Q: What does r2SCAN ΔSCF on r2SCAN+rVV10 geometries give for a Cl atom (bonded to Al, and to Hf of the surface) of intact adsorbed AlMe2Cl on hydroxylated monoclinic HfO2(-111), with 2.3 terminal OH and 2.3 bridging OH per nm² (coverage 0.76 per nm²) (remark: not checked against measurements)?
A: The core-level Cl 2p3/2 binding-energy shift (relative to Cl bonded to Al in gaseous AlMe2Cl) is -1.59 eV, the initial-state part of the Cl 2p3/2 shift (relative to Cl bonded to Al in gaseous AlMe2Cl) is -0.16 eV and the final-state (screening) part of the Cl 2p3/2 shift (relative to Cl bonded to Al in gaseous AlMe2Cl) is -1.43 eV.

Q: What does PBEsol ΔSCF on r2SCAN+rVV10 geometries give for a Cl atom (in Cl3Ta; bonded to Ta) of reacted TaCl5 (split into Cl3Ta (on Ni and Si) and 2 × Cl (on Si)) on NiSi(010) (clean surface, Pnma indexing, b = shortest axis) (coverage 0.89 per nm²) (remark: not checked against measurements; the thin slab distorts; the surface is metastable, as it has a lower form; other products may be lower)?
A: The ΔE_B(Cl 2p3/2) vs. the mean for inequivalent Ta-bound Cl in TaCl5(g) after adding the work function Φ of the adsorbate-free surface is -2.42 eV.

Task: estimate the RPBE ΔSCF on r2SCAN+rVV10 geometries result for a Cl atom (in BCl2; bonded to B, and to Ru of the surface; one of 2 alike) of the adsorbed product of the step BCl3 → BCl2* + Cl* on clean Ru(0001) (coverage 0.99 per nm²) (remark: not checked against measurements; the product may have lower forms).
Answer: chemical shift of the chlorine 2p3/2 binding energy relative to chlorine bonded to boron in BCl3 vapour, corrected by adding the work function of the adsorbate-free surface -2.77 eV

Q: What does PBEsol ΔSCF on r2SCAN+rVV10 geometries give for a Cl atom (in ClSi; bonded to Si; one of 2 alike) of reacted Si2Cl6 (split into 2 × ClSi (on Mo) and 4 × Cl (on Mo)) on clean Mo(110) (coverage 0.89 per nm²) (remark: not checked against measurements; other products may be lower)?
A: The chemical shift of the chlorine 2p3/2 binding energy relative to chlorine bonded to silicon in Si2Cl6 vapour, corrected by adding the work function of the adsorbate-free surface is -2.66 eV.

Task: estimate the PBEsol ΔSCF on r2SCAN+rVV10 geometries result for a Cl atom (bonded to 3 Ir of the surface) of reacted HCl (split into Cl (on Ir) and H (on Ir)) on bare Ir(111) (coverage 0.98 per nm²) (remark: not checked against measurements; other products may be lower).
Answer: chemical shift of the chlorine 2p3/2 binding energy relative to chlorine bonded to hydrogen in HCl vapour, corrected by adding the work function of the adsorbate-free surface -2.81 eV

Task: estimate the r2SCAN ΔSCF on r2SCAN+rVV10 geometries result for a Cl atom (in Cl3MoO; bonded to Mo; one of 3 alike) of reacted MoOCl4 (split into Cl3MoO (on O) and Cl (on Si)) on amorphous SiO2 with 4.1 F per nm² (coverage 0.69 per nm²) (remark: not checked against measurements; one small patch, and a learned potential made the glass; the surface is metastable, as it has a lower form; other products may be lower).
Answer: Cl 2p3/2 binding energy shift relative to Cl bonded to Mo in gas-phase MoOCl4 -0.56 eV, initial-state Cl 2p3/2 chemical shift referenced to Mo-bonded Cl in the free MoOCl4 molecule 0.04 eV and screening term in ΔE_B(Cl 2p3/2) relative to Mo-bound Cl in MoOCl4(g) -0.60 eV

Task: estimate the r2SCAN ΔSCF on r2SCAN+rVV10 geometries result for a Cl atom (bonded to Si of the surface) of reacted PCl3 (split into Cl2P (on Si) and Cl (on Si)) on hydrogen-passivated Si(100)-2×1 surface with a single H on every dimer atom (coverage 0.85 per nm²) (remark: not checked against measurements; other products may be lower).
Answer: Cl 2p3/2 binding energy shift relative to Cl bonded to P in gas-phase PCl3 -2.44 eV, initial-state Cl 2p3/2 chemical shift referenced to P-bonded Cl in the free PCl3 molecule -0.80 eV and screening term in ΔE_B(Cl 2p3/2) relative to P-bound Cl in PCl3(g) -1.64 eV

Q: What does HSE06 ΔSCF on r2SCAN+rVV10 geometries give for a Cl atom (bonded to Zr, and to Ga of the surface) of intact adsorbed ZrCl4 on bare amorphous InGaZnO4 (coverage 0.86 per nm²) (remark: not checked against measurements; one small patch, and a learned potential made the glass)?
A: The Cl 2p3/2 binding energy shift relative to Cl bonded to Zr in gas-phase ZrCl4 is -1.32 eV.

Q: What does PBEsol ΔSCF on r2SCAN+rVV10 geometries give for a Cl atom (bonded to H, and to Ru of the surface) of intact adsorbed HCl on clean RuAl(110) (coverage 1.00 per nm²) (remark: not checked against measurements; at best metastable, as a reacted form is lower)?
A: The chemical shift of the chlorine 2p3/2 binding energy relative to chlorine bonded to hydrogen in HCl vapour, corrected by adding the work function of the adsorbate-free surface is -1.97 eV.

Q: What does PBEsol ΔSCF on r2SCAN+rVV10 geometries give for a Cl atom (bonded to Ti of the surface) of reacted SiCl4 (split into Cl3Si (on Ti) and Cl (on Ti)) on clean TiN(100) (coverage 0.86 per nm²) (remark: not checked against measurements; other products may be lower)?
A: The chemical shift of the chlorine 2p3/2 binding energy relative to chlorine bonded to silicon in SiCl4 vapour, corrected by adding the work function of the adsorbate-free surface is -5.86 eV.

Q: What does HSE06 ΔSCF on r2SCAN+rVV10 geometries give for a Cl atom (bonded to Cl, and to N of the surface) of intact adsorbed Cl2 on amorphous Si3N4 with 4.3 NH2 and 4.3 NH per nm² (coverage 0.86 per nm²) (remark: not checked against measurements; one small patch, and a learned potential made the glass; the surface is metastable, as it has a lower form; less sure, as electrons probably drifted into a level that the hole pulls down)?
A: The Cl 2p3/2 binding energy shift relative to Cl bonded to Cl in gas-phase Cl2 is -4.02 eV.

Task: estimate the RPBE ΔSCF on r2SCAN+rVV10 geometries result for a Cl atom (bonded to Si, and to Rh of the surface; one of 4 alike) of intact adsorbed Si2Cl6 on clean Rh(111) (coverage 1.01 per nm²) (remark: not checked against measurements; at best metastable, as a reacted form is lower).
Answer: chemical shift of the chlorine 2p3/2 binding energy relative to chlorine bonded to silicon in Si2Cl6 vapour, corrected by adding the work function of the adsorbate-free surface -1.30 eV

Q: What does RPBE ΔSCF on r2SCAN+rVV10 geometries give for a Cl atom (in Cl2OP; bonded to P, and to Cu of the surface) of reacted POCl3 (split into Cl2OP (on Cu) and Cl (on Cu)) on clean Cu(111) (coverage 1.14 per nm²) (remark: not checked against measurements; other products may be lower)?
A: The chemical shift of the chlorine 2p3/2 binding energy relative to chlorine bonded to phosphorus in POCl3 vapour, corrected by adding the work function of the adsorbate-free surface is -3.72 eV.

Task: estimate the PBEsol ΔSCF on r2SCAN+rVV10 geometries result for a Cl atom (bonded to Hf; one of 4 alike) of intact adsorbed HfCl4 on amorphous Al2O3 with 7.2 F per nm² (coverage 0.90 per nm²) (remark: not checked against measurements; one small patch, and a learned potential made the glass; the surface is metastable, as it has a lower form; at best metastable, as a reacted form is lower).
Answer: Cl 2p3/2 binding energy shift relative to Cl bonded to Hf in gas-phase HfCl4 -1.55 eV

Task: estimate the r2SCAN ΔSCF on r2SCAN+rVV10 geometries result for a Cl atom (bonded to 3 Co of the surface) of reacted MoO2Cl2 (split into ClMoO2 (on Co) and Cl (on Co)) on clean Co(0001) (coverage 1.19 per nm²) (remark: not checked against measurements; other products may be lower).
Answer: chemical shift of the chlorine 2p3/2 binding energy relative to chlorine bonded to molybdenum in MoO2Cl2 vapour, corrected by adding the work function of the adsorbate-free surface -2.96 eV, Cl 2p3/2 CLS in the initial-state approximation, relative to Cl bonded to Mo in gas-phase MoO2Cl2, after addition of the adsorbate-free slab's work function -0.10 eV and Cl 2p3/2 final-state shift (screening part only) vs. Mo-bonded Cl in MoO2Cl2(g), after adding the adsorbate-free surface work function -2.86 eV

Task: estimate the r2SCAN ΔSCF on r2SCAN+rVV10 geometries result for a Cl atom (bonded to Sn of the surface) of the adsorbed product of the step MoO2Cl2 → MoO2Cl* + Cl* on clean rutile SnO2(110) (coverage 0.78 per nm²) (remark: not checked against measurements; the product may have lower forms).
Answer: Cl 2p3/2 binding energy shift relative to Cl bonded to Mo in gas-phase MoO2Cl2 -2.36 eV, initial-state Cl 2p3/2 chemical shift referenced to Mo-bonded Cl in the free MoO2Cl2 molecule -1.18 eV and screening term in ΔE_B(Cl 2p3/2) relative to Mo-bound Cl in MoO2Cl2(g) -1.18 eV

Task: estimate the RPBE ΔSCF on r2SCAN+rVV10 geometries result for a Cl atom (bonded to Si, and to Ti of the surface; one of 2 alike) of intact adsorbed SiHCl3 on TiSi2(001) (Strukturbericht C54, clean surface) (coverage 0.64 per nm²) (remark: not checked against measurements; the thin slab distorts; the surface is metastable, as it has a lower form; at best metastable, as a reacted form is lower).
Answer: chemical shift of the chlorine 2p3/2 binding energy relative to chlorine bonded to silicon in SiHCl3 vapour, corrected by adding the work function of the adsorbate-free surface -1.90 eV

Q: What does r2SCAN ΔSCF on r2SCAN+rVV10 geometries give for a Cl atom (in Cl5Si2; bonded to Si; one of 5 alike) of reacted Si2Cl6 (split into Cl5H2NSi2 (with NH2 from the slab, with no bond to the surface) and Cl (on Al)) on AlN(0001) with NH2 (θ = 3/4) and NH3 (θ = 1/4) coadsorbed on separate top-layer Al atoms (coverage 1.00 per nm²) (remark: not checked against measurements; the slab has an unscreened polarization field; other products may be lower)?
A: The Cl 2p3/2 binding energy shift relative to Cl bonded to Si in gas-phase Si2Cl6 is -1.85 eV, the initial-state Cl 2p3/2 chemical shift referenced to Si-bonded Cl in the free Si2Cl6 molecule is -1.07 eV and the screening term in ΔE_B(Cl 2p3/2) relative to Si-bound Cl in Si2Cl6(g) is -0.78 eV.

Task: estimate the r2SCAN ΔSCF on r2SCAN+rVV10 geometries result for a Cl atom (bonded to Ga of the surface) of the adsorbed product of the step MoO2Cl2 → MoO2Cl* + Cl* on clean GaN(10-10) (coverage 1.01 per nm²) (remark: not checked against measurements; the product may have lower forms).
Answer: Cl 2p3/2 binding energy shift relative to Cl bonded to Mo in gas-phase MoO2Cl2 -3.47 eV, initial-state Cl 2p3/2 chemical shift referenced to Mo-bonded Cl in the free MoO2Cl2 molecule -2.15 eV and screening term in ΔE_B(Cl 2p3/2) relative to Mo-bound Cl in MoO2Cl2(g) -1.32 eV

Q: What does HSE06 ΔSCF on r2SCAN+rVV10 geometries give for a Cl atom (bonded to 2 Zn of the surface; one of 2 alike) of the adsorbed product of the step HfCl3* → HfCl2* + Cl* (earlier: HfCl4 dissociates at its bond to Cl) on bare wurtzite ZnO(10-10) surface (coverage 0.75 per nm²) (remark: not checked against measurements; the product may have lower forms)?
A: The Cl 2p3/2 binding energy shift relative to Cl bonded to Hf in gas-phase HfCl4 is -1.94 eV.